PBEsol ΔSCF on r²SCAN geometries gives a defect pair of Na on the Cu site and Mg on the Cu site in cuprous oxide (Cu$_2$O) in Pn$\bar{3}$m, cubic (charge +1, atom: Na with 4 O at 2.23 to 2.32 Å and 5 Cu at 2.57 to 2.85 Å, part of the defect) (remark: such values missed their lab check, which had only other elements) a Na 1s XPS chemical shift vs. Na on the Cu site (q = 0) of 0.57 eV.